Cd4Au4InSn3 in P-43m by GGA-PBEsol -> energy of formation -0.2 eV/atom
orthorhombic Hf$_{3}$ZrMn$_{2}$GaSb$_{2}$ in Amm2 by r²SCAN (remark: not the ground state) -> energy of formation -0.3 eV/atom
InGa4P3As2 in Imm2 by GGA-PBEsol -> energy of formation -0.3 eV/atom
BiF3 in P-3c1 by r2SCAN+SOC -> energy of formation -2.4 eV/atom; vs measured: BiF3 (phase not stated): formation enthalpy = -910.8 kJ/mol (298 K)